Computed values

Compound & Symmetry & Case & Method & Remark & Result \\
\hline
V8Au & I4/mmm & (101) surface, 8.7 Å film & r2SCAN & - & ⟨d_NN⟩ 2.435 Å; film thickness t from the outermost nuclear positions 7.250 Å; minimum nearest-neighbour distance 2.257 Å \\
Al5Rh4Ru & No. 123 & (110) face, 6.3 Å thin film & r2SCAN & - & ⟨d_NN⟩ 2.539 Å; film thickness t from the outermost nuclear positions 4.272 Å; minimum nearest-neighbour distance 2.496 Å \\
MgNaRbO2 & - & thin (001)-oriented layer, roughly 9 angstroms thick, using the ordered phase's crystallographic axes, outermost rubidium atoms replaced by cesium & PBEsol & - & ⟨d_NN⟩ 2.183 Å; height difference Δz between the highest and lowest atoms 8.608 Å; substituent–host nearest-neighbor distance in the film 2.959 Å \\
AgAuSr & No. 62 & (110) face, 6.0 Å thin film & r2SCAN & - & ⟨d_NN⟩ 2.903 Å; film thickness t from the outermost nuclear positions 5.311 Å; minimum nearest-neighbour distance 2.731 Å \\
Pb2GeBr6 & No. 162 & free-standing 2D crystal, layer count 2 & r2SCAN+rVV10 & - & ⟨d_NN⟩ 2.835 Å; height difference Δz between the highest and lowest atoms 9.655 Å; average spacing between neighboring layers 6.345 Å \\
hcp elemental barium & No. 194 & (10-10) face, 3.8 Å thin film & PBEsol & - & ⟨d_NN⟩ 4.336 Å; film thickness t from the outermost nuclear positions 1.263 Å; minimum nearest-neighbour distance 4.336 Å \\
GaNi2Ca2C & No. 71 & (100) face, 8.0 Å thin film & r2SCAN & - & ⟨d_NN⟩ 2.122 Å; film thickness t from the outermost nuclear positions 6.226 Å; minimum nearest-neighbour distance 1.750 Å \\
Zn2AuLaGe & No. 107 & (100) face, 4.2 Å thin film & r2SCAN & - & ⟨d_NN⟩ 2.650 Å; film thickness t from the outermost nuclear positions 2.347 Å; minimum nearest-neighbour distance 2.515 Å \\
KLaSSe & R3m & (11-20) surface, 4.3 Å film & HSE06 & - & ⟨d_NN⟩ 2.829 Å; film thickness t from the outermost nuclear positions 2.382 Å; minimum nearest-neighbour distance 2.678 Å \\
CrU2N3 & No. 71 & (010) face, 7.4 Å thin film & PBEsol & doubtful & ⟨d_NN⟩ 2.087 Å; film thickness t from the outermost nuclear positions 6.154 Å; minimum nearest-neighbour distance 1.866 Å \\
AlLa2Si & No. 38 & (010) face, 9.0 Å thin film & r2SCAN & - & ⟨d_NN⟩ 2.828 Å; film thickness t from the outermost nuclear positions 6.947 Å; minimum nearest-neighbour distance 2.512 Å \\
Sr4O3F2 & C2/m & (110) surface, 10.2 Å film & r2SCAN & - & ⟨d_NN⟩ 2.346 Å; film thickness t from the outermost nuclear positions 9.725 Å; minimum nearest-neighbour distance 2.166 Å \\
RuY2F2 & No. 139 & (100) face, 3.5 Å thin film & PBEsol & - & ⟨d_NN⟩ 2.328 Å; film thickness t from the outermost nuclear positions 2.229 Å; minimum nearest-neighbour distance 2.255 Å \\
ZnV4C2S & No. 187 & (11-20) face, 4.5 Å thin film & r2SCAN & - & ⟨d_NN⟩ 2.081 Å; film thickness t from the outermost nuclear positions 4.784 Å; minimum nearest-neighbour distance 1.966 Å \\
GaScMg & No. 62 & (010) face, 8.7 Å thin film & r2SCAN & - & ⟨d_NN⟩ 2.744 Å; film thickness t from the outermost nuclear positions 7.122 Å; minimum nearest-neighbour distance 2.620 Å \\
In3PdRu2Sc3 & No. 189 & (10-10) face, 13.2 Å thin film & r2SCAN & - & ⟨d_NN⟩ 2.700 Å; film thickness t from the outermost nuclear positions 11.40 Å; minimum nearest-neighbour distance 2.523 Å \\
Mg2Si (dimagnesium silicide) & No. 189 & (10-10) face, 12.2 Å thin film & r2SCAN & - & ⟨d_NN⟩ 2.684 Å; film thickness t from the outermost nuclear positions 10.51 Å; minimum nearest-neighbour distance 2.572 Å \\
Zr3C & - & thin (11-20)-oriented layer, thickness ≈ 8 Å, Ta substituted for the outermost Zr & PBEsol & - & ⟨d_NN⟩ 2.382 Å; height difference Δz between the highest and lowest atoms 6.309 Å; substituent–host nearest-neighbor distance in the film 2.072 Å \\
AlIn4P4As & No. 119 & (100) face, 8.3 Å thin film & PBEsol & - & ⟨d_NN⟩ 2.482 Å; film thickness t from the outermost nuclear positions 7.006 Å; minimum nearest-neighbour distance 2.337 Å \\
AlCu2Ni & No. 139 & (100) face, 5.3 Å thin film & r2SCAN & - & ⟨d_NN⟩ 2.451 Å; film thickness t from the outermost nuclear positions 3.477 Å; minimum nearest-neighbour distance 2.404 Å \\
HfZr2TiN4 & P-6m2 & (11-20) surface, 6.2 Å film & r2SCAN & - & ⟨d_NN⟩ 2.079 Å; film thickness t from the outermost nuclear positions 4.708 Å; minimum nearest-neighbour distance 1.972 Å \\
MoW2 & No. 63 & (001) face, 6.7 Å thin film & r2SCAN & - & ⟨d_NN⟩ 2.682 Å; film thickness t from the outermost nuclear positions 4.343 Å; minimum nearest-neighbour distance 2.675 Å \\
CuSnBaSe3 & No. 11 & (010) face, 8.3 Å thin film & r2SCAN & - & ⟨d_NN⟩ 2.609 Å; film thickness t from the outermost nuclear positions 6.357 Å; minimum nearest-neighbour distance 2.370 Å \\
Ni3CoFe2 & No. 164 & (10-10) face, 8.5 Å thin film & PBEsol & - & ⟨d_NN⟩ 2.406 Å; film thickness t from the outermost nuclear positions 7.689 Å; minimum nearest-neighbour distance 2.375 Å \\